With r²SCAN+SOC, we obtain for C₇H₁₀ClN (space group #29) a spin splitting ΔEVB of 1 meV and a magnitude of the conduction-band spin splitting of 0.00 meV. With r²SCAN+SOC, we obtain for Sc₃KCs₂F₁₂ (space group #166) a spin splitting ΔEVB of 0.00 meV, a k-linear spin-splitting coefficient of the valence band of 0.00 eV Å, a magnitude of the conduction-band spin splitting of 0.00 meV and a coefficient α of the linear-in-k spin splitting in the conduction band of 0.00 eV Å.